Within r2SCAN molecular dynamics, a recoiling Mg atom in MgO [No. 225] (primary knock-on atom with 6 bonds to O, given 61.6 eV of kinetic energy along [0.39 -0.47 -1], 32° from head-on with a bonded neighbor, aimed 1.1 Å wide of the O atom 1.8 Å ahead, one 184-atom simulation at 0 K) is found to have a time of the highest potential energy of 64.6 fs, a distance of the struck atom from its site (at the highest potential energy) of 3.34 Å, a closest Mg-Mg approach in the cell of 1.53 Å, a closest Mg-O approach in the cell of 1.21 Å and a closest O-O approach in the cell of 1.37 Å.